## theta-Al2O3 (C2/m), vacancy of Al next to interstitial H, charge +1, spin 3/2, on the Al site with 4 O at a mean 1.77 Å, about Cs symmetry, nucleus: Al with 6 O at 1.85 to 2.01 Å, 1.91 Å from the atom with the most spin, mean of 2 alike
PBEsol on HSE06 geometries results
quadrupole coupling constant C$_{Q}$(²⁷Al): 3.29 MHz
atomic spin population (Voronoi partitioning): -0.005 electrons

## wurtzite AlN, Ir substituting for Al, charge -2, spin 1, about C3v symmetry, nucleus: Al with 4 N at 1.82 to 1.91 Å, 3.48 Å from the atom with the most spin, mean of 3 alike
PBEsol on HSE06 geometries results
quadrupole coupling constant C$_{Q}$(²⁷Al): -5.37 MHz
atomic spin population (Voronoi partitioning): 0.005 electrons

## rutile SnO$_{2}$, Al substituting for Sn neighboring Al substituting for Sn, charge 0, spin 1, about C1 symmetry, nucleus: Al with 6 O at 1.84 to 2.12 Å, part of the defect, 2.12 Å from the atom with the most spin
hybrid DFT (HSE06) results
remark: the sign means little, as η is near 1
quadrupole coupling constant C$_{Q}$(²⁷Al): 4.26 MHz
quadrupole asymmetry parameter: 0.98